Calculated properties

[MACE-MPA-0 (machine-learned potential)] Ga2AlAs3 in P3m1, #156, Pb on the Ga site (site 1 of 2), 1 in 8: energy of substitution = 1.46 eV
[PBEsol] monoclinic calcium carbide-II, (010) surface, 8.2 Å film: theoretical minimum direct band gap = 1.917 eV
[PBEsol] LiSc in P4/nmm, #129: heat of formation = 0.07 eV/atom
[PBEsol] H-phase Ti2AlN, neutral Al on the N site, 32-atom cell: density of states N(E) averaged over approximately E_F ± 0.4 eV = 0.446 states/eV per atom